| Crystal | Symmetry | System | Method | Result |
|---|---|---|---|---|
| Si5CGe4 | R3m | +1% uniaxial strain along [0001] | r2SCAN | mean lateral strain ε_lat -0.169 % |
| germanium(II) sulfide | - | freestanding sheet | r2SCAN+rVV10 | ionization energy 4.70 eV |